Simulation summary

## solid Rh(hfac)(C2H4)2, molecular crystal, space group Pnma, 4 formula units per primitive cell
rev-vdW-DF2 results
density: 2.123 g/cm³
shortest lattice constant: 8.033 Å
middle lattice constant: 8.473 Å
longest lattice constant: 16.825 Å

## gas-phase reaction CH3CHO → CH3CO + H
ωB97M-V//PBE0-D3(BJ) results
remark: not checked against measurements
reaction enthalpy at 298 K: 371.5 kJ/mol

## aqueous-phase reaction of CH3COOH with SiF3(NHSiH3) to form SiF3(OC(O)(CH3)) and SiH3(NH2), 1 M in pure H2O, no dissociation, no explicit solvent waters
ωB97M-V/SMD//B3LYP-D4 results
remark: checked against only a few measurements
Gibbs energy of reaction at 25 °C: 9.4 kJ/mol
electronic energy of reaction: 10.5 kJ/mol

## substitutional F at the Ir site 4.4 Å below the Al/Ir-terminated IrAl(110) surface
rev-vdW-DF2 results
height of F above the clean surface's top atoms: -4.09 Å
displacement of F from the lattice site: 0.72 Å
distance from F to the nearest Al: 1.97 Å
Bader charge of F: -0.98 e
largest displacement of a host atom: 0.16 Å

## gaseous SiH(NiPr2), name: (diisopropylamido)hydridosilicon
ωB97M-V without VV10//ωB97X-D3(BJ) results
dipole moment: 2.22 D

## amorphous indium zinc oxide with an atomic In:Zn ratio of 1:3, In atom (bonded to 5 O; 2.20 Å from the defect) at an O vacancy (charge +2; the missing O was bonded to 2 In and 2 Zn; nearest metals In at 2.2 Å, Zn at 2.5 Å, Zn at 2.5 Å, In at 2.7 Å and In at 3.2 Å)
r2SCAN results
remark: such values missed their lab check, which had only other elements; a learned potential made the glass
quadrupole coupling C_Q of ¹¹⁵In: 262 MHz
field-gradient asymmetry η: 0.67

## amorphous HfO2 with 6.7 OH per 100 Å² of surface, (1-ethyl-1,4-cyclohexadiene)(ethylbenzene)ruthenium adsorbed, 1.19 nm² supercell
r2SCAN+rVV10 results
remark: crowded by its periodic images; one patch of a glass that a learned potential made
shortest distance from the molecule's H to the surface's Hf: 2.99 Å
elongation of the molecule's most stretched Ru-C bond on adsorption: 3 %
net Bader charge of the adsorbed molecule: 0.03 e

## an O vacancy with added SH near the interface of amorphous SiO2 on amorphous InGaZnO4 (model 2), 0.5 Å into the amorphous InGaZnO4 from interface 1
HSE06 results
remark: one site in one model; the passivant doesn't stay bonded at the defect
net spin moment (charge state +1): 0.00 μB

## zincblende GaN with 29.2% Sc cation substitution, unstressed, disorder represented by a single Ga34Sc14N48 quasirandom cell
r2SCAN+rVV10 results
remark: not checked against measurements
energy relative to the wurtzite phase: 56.4 meV per formula unit

## polar orthorhombic (Pca21) ZrO2, (111) film at -2% biaxial strain, uniform polarization reversal with oxygen crossing the cation planes, through Pbcm
HSE06 on r2SCAN+rVV10 geometries results
theoretical band gap (at the transition state): 5.60 eV

## interstitial N at the coincidence interface of Al-terminated θ-CuAl2(001) with TiN(001), one solute atom per 0.72 nm², matched at 1:4 surface cells, rotated by 0°, TiN strained by 0.3% and 0.3%
r2SCAN results
remark: not checked against measurements; an idealized interface, with no sites tried inside the TiN
free-surface segregation energy from an interstitial site in bulk CuAl2 (negative if bound) (solute on the TiN fracture surface): 2.47 eV

## Si(100)-(2×1), with one F on each dimer atom, etch step (*Si)CF3 + HF(g) → *SiF + CHF3(g) (HF breaking the last C-Si back bond; once the site has reacted with 2 F2; C in place of the reacting Si atom), 1.18 nm² cell
HSE06-D3(BJ)//r2SCAN+rVV10 results
remark: its k-points omit Γ, so the gap may be too wide; may include the relief of strain in an etched pit
theoretical gap of the thin slab with its surface states (after the step, with any gaseous product gone): 2.03 eV
highest occupied level of the slab (after the step, with any gaseous product gone, relative to vacuum): -7.21 eV
lowest unoccupied level of the slab (after the step, with any gaseous product gone, relative to vacuum): -5.18 eV

## interstitial H in amorphous In-Ga-Zn oxide (In:Ga:Zn = 1:4:1), mean over sites
HISS results
remark: a learned potential made the glass; not checked against measurements; in r2SCAN it would probably ionise first at some sites; a larger cell would probably lower r2SCAN's barrier at some sites
lowest single-hop barrier (charge -1, from H on metal to a hydroxyl): 1.44 eV

## body-centred cubic molybdenum (100) surface carrying one carbon adatom per surface cell, surface cell area 159 Å²
LAK + Boltzmann transport results
remark: the same calculation in r2SCAN missed its lab check; the bare face reconstructs in this cell
diffuseness 1 - p of electron scattering (share of drift momentum lost, 0 if specular): 0.738
added resistivity times thickness per surface of a thick film: 9.93 μΩ cm nm
diffuse-scattering cross-section per defect: 16.7 Å²
rise in resistivity times thickness over the clean surface's, scaled to one defect per nm²: 2.24 μΩ cm nm

## a-SiO2 functionalized with OH at 4.1 groups/nm², C atom (in a molecule with no bond to the surface; bonded to N and 3 C; one of 2 alike) of intact adsorbed SiH2(NHtBu)2, at a coverage of 0.69/nm²
r2SCAN on r2SCAN+rVV10 geometries results
remark: one small patch, and a learned potential made the glass; the surface is metastable, as it has a lower form
Bader charge of C (ground state): 0.42 e
Bader charge of C (with the core hole, counting its charge): -0.71 e
adsorbate's gain of Bader electrons with the core hole (which overstates the charge transfer): 0.06
range of the initial-state C 1s shifts over the like atoms (highest less lowest): 0.21 eV

## amorphous In-Ga oxide (In:Ga = 2:1), O atom (neighbours Ga at 1.95 Å (which has 5 O), Ga at 2.11 Å (4 O), In at 2.15 Å (5 O), In at 2.22 Å (5 O); 2.49 Å from the defect) at an O vacancy holding two H (charge 0; as two H on metals; the missing O was bonded to 3 In and 1 Ga; nearest metals Ga at 1.9 Å, In at 2.2 Å, In at 2.3 Å, In at 2.5 Å and In at 3.4 Å)
HSE06 on r2SCAN geometries results
remark: such values missed their lab check; a learned potential made the glass; the sign means little, as η is near 1
quadrupole coupling C_Q of ¹⁷O: 1.67 MHz
field-gradient asymmetry η: 0.92

## organosilicate glass (SiCOH) with CH2 as a quarter of its bridges (modelled as Si32C16O48H32), one HF molecule, at one cell's bottleneck, in a ring of 7 Si and 7 O atoms, centred 2.42 Å from the nearest atom of the undisturbed glass, closest contact H to O 1.59 Å
PBE0-D3(BJ) on r2SCAN+rVV10 geometries results
remark: not checked against measurements; the glass is a bond-switching model
barrier to permeation (highest point of the easiest path through the glass, relative to the free gas): -0.10 eV
barrier to diffusion (highest point of the easiest path through the glass, relative to the lowest site): 0.44 eV

## one added water molecule (whole or as two hydroxyls) in amorphous Ga-Zn oxide (Ga:Zn = 1:5), at a site beside a void where it rests at charge 0 as two hydroxyls, with O bonded to Zn at 2.01 Å, Zn at 2.05 Å, Zn at 2.09 Å, and O bonded to Ga at 1.94 Å, Zn at 2.07 Å, Zn at 2.12 Å
DD-PBE0 results
remark: a learned potential made the glass; not checked against measurements, and a related check on crystals missed; one site in one model; includes a lasting rearrangement of the glass
energy as two hydroxyls less that as the whole molecule: -0.38 eV

## amorphous silicon oxyfluoride (SiOF) whose F atomic fraction is 7% (represented by Si36F8O68), reaction Si-F + HBr → Si-Br + HF of one molecule with one Si-F bond, min. found across such bonds
rev-vdW-DF2 on r2SCAN+rVV10 geometries results
remark: barely checked against measurements; the glass is a bond-switching model; probably about 0.2 eV too low, to judge by coupled cluster on molecules
transition-state energy (relative to the free gas and the empty glass): 1.30 eV

## rutile germanium(IV) oxide, v(Ge), charge -2, spin 1, about Ci symmetry, nucleus: O with 3 Ge at 1.86 to 1.93 Å, 2.55 Å from the atom with the most spin, mean of 2 alike
r2SCAN on HSE06 geometries results
remark: in a test radical the isotropic part was over 25% off the all-electron value
isotropic ¹⁷O hyperfine coupling a: -2.61 MHz
axial ¹⁷O hyperfine coupling b (A∥ = a + 2b): -2.72 MHz

## adlayer of NbCp on Si-terminated NbSi2(10-12), surface cell area 1.53 nm²
RPBE//rev-vdW-DF2 results
remark: not checked against measurements
mean formation energy per adsorbate (0.7 per nm², against Nb(s), CH4(g) and H2(g)): 4.38 eV
mean formation energy per adsorbate (1.3 per nm², against Nb(s), CH4(g) and H2(g)): 4.53 eV

## InGaZnO4 in the amorphous phase, In atom (bonded to 5 O; 2.63 Å from the defect) at an O vacancy (charge +2; the missing O was bonded to 1 In, 1 Ga and 2 Zn; nearest metals Zn at 1.9 Å, Ga at 2.4 Å, Zn at 2.5 Å, In at 2.6 Å and Ga at 3.4 Å)
HSE06 on r2SCAN geometries results
remark: such values missed their lab check, which had only other elements; a learned potential made the glass; includes a lasting rearrangement of the glass
quadrupole coupling C_Q of ¹¹⁵In: -402 MHz

## H2O2 + SiH(SiH3)(OSiH3)2 reaction yielding H2O + SiH(OSiH3)3 in water, 1 M in pure H2O, no dissociation, no explicit solvent waters
PBE0-D3(BJ)/SMD//B3LYP-D4 results
remark: checked against only a few measurements
Gibbs energy of reaction at 25 °C: -525.6 kJ/mol

## HfCl3 adsorbed on Hf/N-terminated HfN(100)
detailed balance with unit sticking on r2SCAN+rVV10//rev-vdW-DF2 results
remark: the same calculation in rev-vdW-DF2 missed its lab check on binding energies
log10 of the desorption rate constant in s⁻¹ (200 °C): -29.4
log10 of the desorption rate constant in s⁻¹ (300 °C): -21.1
log10 of the desorption rate constant in s⁻¹ (400 °C): -15.3